Calculated properties

At the PET-MAD-S 1.6 (machine-learned potential) level, Ga4AlSb5 [Imm2] shows a Hill shear modulus of 27.68 GPa, a Hill Young's modulus E_H of 69.93 GPa, a ν_VRH of 0.263, an empirically estimated Vickers hardness of 4.180 GPa, a longitudinal sound speed in the polycrystalline material of 4.056 km s⁻¹ and an isotropic aggregate V_S of 2.301 km s⁻¹.

According to DFT-PBEsol, the (100) surface plane of SrCuNiAs2 [I-4m2, no. 119] (6.2 Å thick layer) has a ⟨d_NN⟩ of 2.492 Å, a film thickness t from the outermost nuclear positions of 4.508 Å and a shortest interatomic distance d_min of 2.296 Å.